Crystal	Space group	System	Method	Remark	Energy relative to the R3 order [meV/atom]
GaAl₃O₆	#148	R-3 order with 12% unlike pairs	WC	doubtful: it includes the strain energy of another functional's geometry	2.778
InGa₃O₆	#155	-	SevenNet-l3i5 (machine-learned potential)	-	23.64
In₃ScO₆	#148	R-3 order with 50% unlike pairs	PBE	doubtful: it includes the strain energy of another functional's geometry	1.620
Sc2InGaO6	R32	R32 order with 100% unlike pairs	LDA	doubtful: it includes the strain energy of another functional's geometry	23.19
Na₂NbSbO₆	#148	R-3 order with 100% unlike pairs	WC	doubtful: it includes the strain energy of another functional's geometry	1.738
Ga₃ScO₆	#148	R-3 order with 29% unlike pairs	r2SCAN	-	-1.935
Mg₂TiSiO₆	#148	R-3 order with 0% unlike pairs	rigid-ion Morse (force field)	-	0.718
ScGa2AlO6	R-3	R-3 order with 0% unlike pairs	PBEsol	doubtful: it includes the strain energy of another functional's geometry	5.385
KLiNb₂O₆	#160	R3m order with 40% unlike pairs	r2SCAN	-	333.4
Li₂NbTaO₆	#148	R-3 order with 0% unlike pairs	PBEsol	doubtful: it includes the strain energy of another functional's geometry	-1.301